Simulation summary

Calculations on the reaction Ru(cymene)(tmm)* → Ru(cyclo[C(CH(CH3)2)CHCHC(CH2)CHCH])(tmm)* + H* on Ru(0001) precovered with 7.5 O per nm² (1.59 nm² cell, cymene: p-cymene, tmm: trimethylenemethane) with optB88-vdW//rev-vdW-DF2 (remark: the same calculation in rev-vdW-DF2 missed its lab check on clean surfaces' barriers; the barrier may be too high, as the path starts above the reactants' lowest state; any barrier to entering the layer is left out) yield a transition-state energy referenced to the vapour-phase reactant of -0.81 eV.
With PBEsol ΔSCF on r2SCAN geometries, we obtain for F on O's site next to S on O's site in monoclinic HfO2 (P21/c) (charge -1, on the O site with 3 Hf at 2.04 to 2.14 Å, atom: S with 4 Hf at 2.36 to 2.68 Å, 5 O at 2.56 to 2.99 Å and 1 F at 2.65 Å, part of the defect) (remark: such values missed their lab check, which had only other elements) a S 2p core-level shift with respect to S_O in the 0 charge state of -0.16 eV.
With r2SCAN, we obtain for a single F atom inserted into amorphous Ta50N32O18 (in one cell, at the highest saddle of the easiest endless path, with nearby atoms Ta 1.99, Ta 2.12, N 2.28 Å away, without zero-point energy) (remark: not checked against measurements; for H in metallic glasses such barriers are mostly above the measured ones; a learned potential made the glass) a permeation activation energy (per atom, referenced to gas-phase F2) of -1.62 eV and an Ea for diffusion of 2.58 eV.
Calculations on Nb on Mg's site in MgO (Fm-3m) (net spin 0 μB at charge +3 and 1 μB at charge +2) with HSE06 yield a (2+/3+) level relative to the valence band maximum of 2.65 eV and a (2+/3+) level's depth below the conduction band minimum of 3.89 eV.
Calculations on interstitial Mn in Ti3SiC2 (P63/mmc) with r2SCAN yield a partial charge on manganese from Bader analysis of -0.46 e, a Mn site moment, m(Mn) of 2.09 Bohr magnetons, a trace of the relaxation volume tensor of 10.6 Å³, a nearest Mn–Si separation of 2.23 Å and a nearest Mn–Ti separation of 2.51 Å.
Calculations on an O atom (bonded to 2 Si and Ti of the surface) of reacted SO2 (split into 2 × O (on Si and Ti) and S (on Si and Ti)) on bare (001) surface of C54-TiSi2 (coverage 0.64 per nm²) with r2SCAN ΔSCF on r2SCAN+rVV10 geometries (remark: not checked against measurements; the thin slab distorts; the surface is metastable, as it has a lower form; other products may be lower) yield an O 1s binding energy shift relative to O bonded to S in gas-phase SO2 (work function of the adsorbate-free surface added) of -4.77 eV, an O 1s BE shift, initial-state part (adsorbate-free surface WF added, reference: O bonded to S in gas-phase SO2) of -0.88 eV and an electronic relaxation part of the work-function-corrected oxygen 1s XPS shift vs. O attached to S in SO2 vapour (Φ of the adsorbate-free surface added) of -3.89 eV.
With BEEF-vdW on rev-vdW-DF2 geometries, we obtain for an ordered monolayer of the carboxylic acid C13H26O2 (R-COOH → RCOO* + ½ H2, R = dodecyl) on unfunctionalized ZrN(100) (4.77 molecules per nm², 1 per cell) (remark: this kind of calculation missed its lab check; such changes were mostly too negative) a work function change upon coating of 0.24 eV.
With BEEF-vdW + harmonic transition-state theory on rescaled rev-vdW-DF2 geometries and vibrations, we obtain for diffusion of subsurface O toward the Co/Si-terminated CoSi2(110) surface (the most weakly bound atom of an adsorbed layer of 4.9 O atoms/nm² (4 per cell), with the others left on the surface, from its most stable site up to 2.15 Å deep to that on the surface) (remark: not checked against measurements; a whole plane shifted sideways, so it may depend on the slab's size) a log₁₀(k/s⁻¹) at 200 °C of 6.3, a log₁₀(k/s⁻¹) at 300 °C of 7.4 and a log₁₀(k/s⁻¹) at 400 °C of 8.3.
With r2SCAN ΔSCF on r2SCAN+rVV10 geometries, we obtain for an N atom (bonded to 2 C and Sn; one of 2 alike) of intact adsorbed Sn(NMe2)4 on hydroxylated m-ZrO2(-111) slab with 4.5 bridge-bonded OH per nm² of surface (coverage 0.75 per nm²) (remark: not checked against measurements; a bond of the surface opens) a nitrogen 1s binding energy minus that of nitrogen bonded to 2 carbon atoms and one tin atom in gaseous Sn(NMe2)4 of -1.30 eV, an initial-state component of the N 1s chemical shift with respect to N with one Sn and 2 C neighbours in tetrakis(dimethylamido)tin(IV) vapour of -0.41 eV and a screening contribution to the N 1s binding-energy shift relative to N bonded to 2 C and Sn in tetrakis(dimethylamido)tin vapour of -0.89 eV.
Calculations on a C atom (in C3H8N; bonded to 3 H and C) of the adsorbed product of the step Hf(NEtMe)4 → Hf(NEtMe)3* + NEtMe* on bare α-quartz SiO2(0001), closed by siloxane bridges (coverage 0.70 per nm²) with r2SCAN ΔSCF on r2SCAN+rVV10 geometries (remark: its lab check passed, but had no case like this; the product may have lower forms) yield a C 1s binding energy (referenced to the vacuum level of the adsorbate-free surface, calibrated to one measured line) of 290.88 eV.
Calculations on H loss from Si3H8* to give SiH3SiH2SiH2* and H* on the Si-terminated (110) facet of Mo3Si already carrying 5.9 I adatoms per nm² (1.35 nm² cell) with harmonic transition-state theory on optB88-vdW//rev-vdW-DF2 (remark: the same calculation in rev-vdW-DF2 missed its lab check on clean surfaces' barriers; it may split as it lands; the barrier may be far too high, as the top wasn't joined to the reactant; getting through the layer probably has a higher barrier; no saddle, as the path falls straight to the products) yield a log₁₀ of the forward rate constant kf (s⁻¹) at 200 °C of 0.4, a log₁₀ of the forward rate constant kf (s⁻¹) at 300 °C of 2.3 and a log₁₀ of the forward rate constant kf (s⁻¹) at 400 °C of 3.6.
With PBEsol on r2SCAN geometries, we obtain for Os substituting for Hf (OsHf) in hafnium carbide (Fm-3m) (rich limits set by the pure elements or spontaneous vacancies, ignoring other compounds) (remark: not checked against measurements) a heat of solution of bulk osmium at the Hf-rich limit of 3.46 eV and a heat of solution of bulk osmium at the C-rich limit of 2.24 eV.
With optB88-vdW//rev-vdW-DF2, we obtain for loss of one H atom from adsorbed CH2NH to the surface, forming CHNH* and H*, on Al-terminated Ni2Al3(10-11) (remark: the same calculation in rev-vdW-DF2 missed its lab check) an energy barrier for the surface reaction from the adsorbed initial state of 0.77 eV and a transition-state energy referenced to the vapour-phase reactant of -1.91 eV.
With r2SCAN, we obtain for monoclinic (P21/c) Hf0.5Zr0.5O2 where Al occupies 6.25% of the cation sites and Cl occupies 3.12% of the anion sites (stress-free, one quasi-random Hf15Zr15Al2O62Cl2 cell) (remark: not checked against measurements) a calculated band gap (counting any defect levels) of 4.30 eV.
Calculations on a neutral S atom on Si's site in clean Si(001)-2x1, P top layer (2.36 nm² cell) with RPBE//r2SCAN+rVV10 (remark: r2SCAN+rVV10 missed its lab check; includes a rearrangement of the surface; may include the trapping of the dopant's carrier) yield an energy of the atom in the second layer relative to the ninth layer of -0.57 eV and an energy change on moving the atom from the ninth to the third layer, between dimer rows of -0.06 eV.
Calculations on vanadium substituting for Zn in zinc-blende ZnS (net spin 2 μB at charge +1 and 3 μB at charge 0) with DD-r2SCAN (remark: such barriers missed their lab check, and real ones can be far lower) yield an electron capture barrier from Marcus theory (initial charge state +1) of 1.10 eV, a classical hole-capture energy barrier from the crossing of the configuration-coordinate curves, initial charge 0 of 1.00 eV and a Marcus-theory energy barrier to hole capture, initial charge 0 of 0.92 eV.